crystal, space group, system, method, remark, result
Ga3NPAs, P3m1, -, PET-OMat-S (machine-learned potential), -, Voigt–Reuss–Hill shear modulus 41.98 GPa; Young's modulus E in the Hill approximation 107.2 GPa; elastic stiffness c11 130.4 GPa; elastic stiffness c12 54.07 GPa; elastic stiffness c13 45.31 GPa; elastic stiffness c33 175.8 GPa
Co2FeMg, P4/mmm, -, EAM (force field), doubtful: it relaxed to a cell whose proportions differ from the given one's by over 8%, Voigt–Reuss–Hill shear modulus 36.24 GPa; Young's modulus E in the Hill approximation 98.18 GPa; elastic stiffness c11 161.3 GPa; elastic stiffness c12 92.74 GPa; elastic stiffness c13 107.3 GPa; elastic stiffness c33 109.1 GPa
YH3, Pm-3m, -, PET-OMat-S (machine-learned potential), -, Voigt–Reuss–Hill shear modulus 15.21 GPa; Young's modulus E in the Hill approximation 40.08 GPa; elastic stiffness c11 101.0 GPa; elastic stiffness c12 4.37 GPa; elastic stiffness c44 5.15 GPa
Sn3SSeTe, P3m1, -, PBEsol, doubtful, Voigt–Reuss–Hill shear modulus 31.49 GPa; Young's modulus E in the Hill approximation 79.10 GPa; elastic stiffness c11 95.27 GPa; elastic stiffness c12 28.54 GPa; elastic stiffness c13 41.01 GPa; elastic stiffness c33 75.12 GPa
CdHg4ZnSe6, Cm, in the CdHg4ZnS6 lattice, Stillinger-Weber (force field), -, Voigt–Reuss–Hill shear modulus 22.37 GPa; Young's modulus E in the Hill approximation 61.16 GPa; Poisson's ratio from the Hill-averaged bulk and shear moduli 0.367; longitudinal acoustic velocity (polycrystalline average) 3.572 km s⁻¹; polycrystalline shear wave velocity 1.639 km s⁻¹; Debye temperature from elastic wave velocities 190.2 K
HfTi2NbSi8, Pm, -, PET-OMAD-S (machine-learned potential), -, Voigt–Reuss–Hill shear modulus 92.88 GPa; Young's modulus E in the Hill approximation 227.5 GPa; Poisson's ratio from the Hill-averaged bulk and shear moduli 0.225; longitudinal acoustic velocity (polycrystalline average) 6.824 km s⁻¹; polycrystalline shear wave velocity 4.066 km s⁻¹; Debye temperature from elastic wave velocities 548.5 K
NiFe2, C2/m, -, PET-OMat-S (machine-learned potential), doubtful: it relaxed to a cell whose proportions differ from the given one's by over 8%, Voigt–Reuss–Hill shear modulus 46.26 GPa; Young's modulus E in the Hill approximation 126.5 GPa; maximum phonon frequency at Γ (simulation cell) 296.6 1/cm; Poisson's ratio from the Hill-averaged bulk and shear moduli 0.368; longitudinal acoustic velocity (polycrystalline average) 5.194 km s⁻¹; polycrystalline shear wave velocity 2.375 km s⁻¹
Sc5In2N7, I4/mmm, -, PET-OMat-S (machine-learned potential), -, Voigt–Reuss–Hill shear modulus 123.7 GPa; Young's modulus E in the Hill approximation 302.4 GPa; elastic stiffness c11 376.3 GPa; elastic stiffness c12 67.14 GPa; elastic stiffness c13 112.9 GPa; elastic stiffness c33 298.3 GPa
SnGe, P3m1, -, GFN1-xTB (tight binding), -, Voigt–Reuss–Hill shear modulus 11.62 GPa; Young's modulus E in the Hill approximation 32.73 GPa; elastic stiffness c11 68.23 GPa; elastic stiffness c12 54.53 GPa; elastic stiffness c13 47.57 GPa; elastic stiffness c33 100.2 GPa
TaNb4C5, R-3m, -, PET-OMat-S (machine-learned potential), -, Voigt–Reuss–Hill shear modulus 159.1 GPa; Young's modulus E in the Hill approximation 403.5 GPa; elastic stiffness c11 491.3 GPa; elastic stiffness c12 172.3 GPa; elastic stiffness c13 206.4 GPa; elastic stiffness c33 459.1 GPa
InGa2As2Sb, P3m1, -, PBE+D3(BJ), doubtful, Voigt–Reuss–Hill shear modulus 28.19 GPa; Young's modulus E in the Hill approximation 71.76 GPa; elastic stiffness c11 93.13 GPa; elastic stiffness c12 33.21 GPa; elastic stiffness c13 27.69 GPa; elastic stiffness c33 111.2 GPa
Nb5TiN6, P-3m1, -, SevenNet-l3i5 (machine-learned potential), -, Voigt–Reuss–Hill shear modulus 70.47 GPa; Young's modulus E in the Hill approximation 195.0 GPa; elastic stiffness c11 366.2 GPa; elastic stiffness c12 195.3 GPa; elastic stiffness c13 265.7 GPa; elastic stiffness c33 345.6 GPa
HgZnSn2O6, R3, -, SevenNet-0 (machine-learned potential), -, Voigt–Reuss–Hill shear modulus 17.55 GPa; Young's modulus E in the Hill approximation 50.21 GPa; elastic stiffness c11 229.6 GPa; elastic stiffness c12 128.4 GPa; elastic stiffness c13 74.92 GPa; elastic stiffness c33 134.0 GPa
Si3GeSn2, Cm, -, MACE-MPA-0 (machine-learned potential), -, Voigt–Reuss–Hill shear modulus 25.66 GPa; Young's modulus E in the Hill approximation 67.82 GPa
Ru4GeSi3, R3, -, PBEsol, -, Voigt–Reuss–Hill shear modulus 105.2 GPa; Young's modulus E in the Hill approximation 272.3 GPa; elastic stiffness c11 380.2 GPa; elastic stiffness c12 153.2 GPa; elastic stiffness c13 130.2 GPa
CuInSn, P3m1, -, SevenNet-l3i5 (machine-learned potential), -, Voigt–Reuss–Hill shear modulus 5.21 GPa; Young's modulus E in the Hill approximation 15.13 GPa; elastic stiffness c11 54.67 GPa; elastic stiffness c12 49.48 GPa; elastic stiffness c13 52.60 GPa; elastic stiffness c33 84.40 GPa
NbNBr, Cmmm, -, PET-OMat-S (machine-learned potential), -, Voigt–Reuss–Hill shear modulus 56.43 GPa; Young's modulus E in the Hill approximation 145.7 GPa
Ba3Mg2CdB3O9F3, R3, -, SevenNet-0 (machine-learned potential), -, Voigt–Reuss–Hill shear modulus 24.94 GPa; Young's modulus E in the Hill approximation 67.37 GPa; elastic stiffness c11 111.1 GPa; elastic stiffness c12 66.94 GPa; elastic stiffness c13 49.92 GPa; elastic stiffness c33 120.4 GPa
Cd2AsH, P4/mmm, -, PET-OMAD-S (machine-learned potential), -, Voigt–Reuss–Hill shear modulus 23.96 GPa; Young's modulus E in the Hill approximation 64.60 GPa; elastic stiffness c11 103.1 GPa; elastic stiffness c12 66.27 GPa; elastic stiffness c13 46.05 GPa; elastic stiffness c33 114.5 GPa
AgHg2GaS4, Pmn21, -, PET-OMAD-S (machine-learned potential), -, Voigt–Reuss–Hill shear modulus 17.95 GPa; Young's modulus E in the Hill approximation 49.12 GPa; Poisson's ratio from the Hill-averaged bulk and shear moduli 0.369; longitudinal acoustic velocity (polycrystalline average) 3.681 km s⁻¹; polycrystalline shear wave velocity 1.679 km s⁻¹; Debye temperature from elastic wave velocities 198.0 K
In3GaPSb3, Pmm2, in the In3GaAsSb3 lattice, PET-OMAD-S (machine-learned potential), -, Voigt–Reuss–Hill shear modulus 22.35 GPa; Young's modulus E in the Hill approximation 56.94 GPa
NaAgCl2, Amm2, -, PET-OMAD-S (machine-learned potential), -, Voigt–Reuss–Hill shear modulus 7.26 GPa; Young's modulus E in the Hill approximation 20.28 GPa
Ge3Si7, R3m, -, PET-MAD-S 1.6 (machine-learned potential), -, Voigt–Reuss–Hill shear modulus 50.76 GPa; Young's modulus E in the Hill approximation 126.3 GPa; elastic stiffness c11 157.5 GPa; elastic stiffness c12 49.07 GPa; elastic stiffness c13 40.23 GPa; elastic stiffness c33 166.2 GPa
SnSi5C6, P3m1, -, PET-OMat-S (machine-learned potential), -, Voigt–Reuss–Hill shear modulus 155.6 GPa; Young's modulus E in the Hill approximation 363.8 GPa; elastic stiffness c11 397.8 GPa; elastic stiffness c12 86.51 GPa; elastic stiffness c13 51.37 GPa; elastic stiffness c33 476.8 GPa